Calculated properties

compound & space group & system & method & remark & result \\
\hline
(1 0 0) AlHg2AgS4 surface & I-42m & film 14.4 angstroms in thickness & DFT-r2SCAN & - & surface formation energy 0.39 J/m^2 \\
RhIn3 & Pnma & - & PET-OMat-S (machine-learned potential) & - & volume per atom 21.4 Å^3/atom \\
(1 0 0) GaMgAs surface & C2 & film 14.8 angstroms in thickness & r²SCAN+rVV10 & - & EA 4.28 eV \\
RhSbS3 & P21/m & sheet, 3 layers & HISS & - & EA 4.53 eV \\
RhIn2 & I4/mcm & - & DFT-r2SCAN & - & average DOS within approximately ±0.4 eV of the Fermi level 0.456 states/eV per atom \\
Cr3C2 & R-3c & Fe at the Cr position (Fe_Cr), substituted fraction x = 1/24 & DFT-PBEsol & - & average DOS within approximately ±0.4 eV of the Fermi level 1.029 states/eV per atom; spin polarisation in the vicinity of the Fermi level 0.31 %; net magnetic moment of the simulation cell (spin only) 1.754 μB; maximum spin magnetic moment on a single atom 0.615 μB \\
Au4SrAs2 & P4_2/mnm & neutral Au-on-As antisite defect (Au_As), pure-element reservoirs, 28-atom supercell & DFT-PBEsol & - & ΔE_f 0.10 eV \\
La10Sn3Sb3 & P-62m & - & DFT-PBEsol & - & average DOS within approximately ±0.4 eV of the Fermi level 1.073 states/eV per atom \\
Pd3Co4FeB8 & P1 & - & DFT-HSE06 & - & volume per atom 8.5 Å^3/atom \\
Al2MgSe4 & P-42m & neutral Al-on-Mg antisite defect (Al_Mg), 28 atoms/cell & DFT-HSE06 & doubtful & net magnetic moment of the simulation cell (spin only) 0.500 μB; maximum spin magnetic moment on a single atom 0.010 μB \\
Y3GeTe2 & C2/m & - & PET-OMat-S (machine-learned potential) & - & volume per atom 28.3 Å^3/atom \\
YScAsSb & R3m & - & DFT-HSE06 & - & calculated E_g 0.00 eV \\
(11-20) AlZn2PtY4 surface & R-3m & film 5.0 angstroms in thickness & DFT-r2SCAN & - & surface formation energy 1.10 J/m^2 \\
OsMnVTa & I4/mmm & - & DFT-r2SCAN & - & calculated E_g 0.00 eV \\
AlZn2Pt & P6_3/mmc & neutral Pt-on-Zn antisite defect (Pt_Zn), pure-element reservoirs, 32-atom supercell & PET-MAD-S 1.6 (machine-learned potential) & - & ΔE_f -0.64 eV \\
(1 0 0) Ac2CsF7 surface & Cmmm & film 11.6 angstroms in thickness & DFT-HSE06 & - & IP 8.76 eV \\